Computed values

According to DFT (LDA), an aluminum-for-gallium substitution in tetragonal Hf₄FeGa (P4/mcc) (1 in 4) (remark: doubtful: it includes the strain energy of another functional's geometry) has a substitution energy of 0.52 eV. According to DFT-HSE06, triclinic BeAg₂SiTe₃Se (P1) has a volume of 26.5 Å³/atom. According to EAM (force field), tetragonal FeCo₄Al₅(110) (P4/mmm) (6.0 Å film) has an E_surf of 1.36 J/m². According to optB88-vdW, the (100) surface plane of okayamalite (Ca₂B₂SiO₇) (3.5 Å film) has a calculated E_g^dir of 4.023 eV. At the HSE06+D3(BJ) level, an ultrathin sheet of trigonal PtPdTe₃Se (P3m1) (1 layer) (remark: doubtful) shows a DOS near E_F (about ±0.2 eV) of 0.478 states/eV per atom. At the r2SCAN+D3(BJ) level, the neutral indium vacancy in orthorhombic RuIn₂BiO₈ (Cmmm) (24-atom cell) shows a DOS near E_F (about ±0.4 eV) of 0.222 states/eV per atom, a spin polarization around the Fermi energy of -7.42 %, a total magnetic moment per cell of 0.962 μB and a largest local magnetic moment (spin contribution) of 0.353 μB. At the DFT-HSE06 level, a neutral Ag-on-Al antisite (site 1 of 2) in Ag3Al4 (R3) (28-atom cell) shows a DOS near E_F (about ±0.4 eV) of 0.281 states/eV per atom. At the PET-MAD-S 1.6 (machine-learned potential) level, monoclinic Mg₃SnSTe₃ (Cm) shows an E_form of -0.89 eV/atom. According to DFT-r2SCAN, orthorhombic La₇YHf₆ (Amm2) has an average bond length from La to its 12 closest atoms of 3.614 angstrom. At the PET-OMat-S (machine-learned potential) level, orthorhombic SrPdGa₄ (Cmcm) shows a volume of 20.4 Å³/atom. At the OFR2 level, In substituting for Sn in YRh2Sn (I4/mmm) (1 in 8) shows a DOS near E_F (about ±0.4 eV) of 0.436 states/eV per atom. At the HSE12s level, hexagonal La₃Ir₂PtSn₃(101̄0) (P6̄2m) (6.5 Å film) shows a DOS near E_F (about ±0.2 eV) of 0.501 states/eV per atom. At the r2SCAN+D4 level, the neutral cesium vacancy in double perovskite Cs₂NaSbCl₆ (Fm3̄m) (30-atom cell) shows a total magnetic moment per cell of 1 μB and a largest local magnetic moment (spin contribution) of 0.095 μB. According to PET-MAD-S 1.6 (machine-learned potential), monoclinic Be₃Zn₃SiGe₅As₁₂ (C2) has a K_0 of 69 GPa. At the DFT-r2SCAN level, monoclinic La₅Pb₂O₁₂ (C2/m) shows an E_form of -2.73 eV/atom. At the MS-PBEl level, a selenium-for-sulfur substitution (next to 1 Mo and 2 Re) in orthorhombic NbMo₂ReS₈ (Pmm2) (1 in 16) (remark: doubtful: it includes the strain energy of another functional's geometry) shows a substitution energy of 0.12 eV. According to HISS, an aluminum-for-boron substitution in tetragonal dinickel boride (I4/mcm) (25% Al) (remark: doubtful: the k-mesh, or the interpolation on it, may be too coarse) has a DOS near E_F (about ±0.4 eV) of 0.327 states/eV per atom. At the SevenNet-0 (machine-learned potential) level, tetragonal Mn₃P(110) (I4̄) (12.4 Å film) shows an E_surf of 1.66 J/m². At the DFT-r2SCAN level, a phosphorus-for-nitrogen substitution (site 1 of 3) in trigonal Al₅BN₃As₃ (P3m1) (1 in 12) shows a substitution energy of 1.11 eV. At the DFT-r2SCAN level, tetragonal Sc₄TiN₄(100) (I4/m) (3.5 Å film) shows a work function Φ of 2.40 eV. At the DFT-r2SCAN level, the (11-20) surface of RbLi2YCl6 (R-3) (9.7 Å film) shows an electron affinity (EA) of 2.51 eV. At the DFT-PBEsol level, a bromine-for-tellurium substitution in orthorhombic Cu₂CdGeSe₂Te₂ (Fmm2) (1 in 8) shows a DOS near E_F (about ±0.4 eV) of 0.298 states/eV per atom. At the DFT (LDA) level, S substituting for Te (site 2 of 2) in InGa2TeSe2 (P3m1) (1 in 8) shows a calculated highest occupied to lowest unoccupied eigenvalue gap of 0.153 eV. At the DFT-HSE06 level, hexagonal CaMgIn (P6̄2m) (remark: doubtful) shows a DOS near E_F (about ±0.2 eV) of 0.458 states/eV per atom.